DFT results

tetragonal K4MgF5 (I4/m, #87) | r²SCAN | formation energy -2.91 eV/atom
orthorhombic Sr3Al4 (Immm, #71) | r²SCAN | states at the Fermi level per eV per atom of its element (Sr 4d) 0.46 | states at the Fermi level per eV per atom of its element (Al 3p) 0.59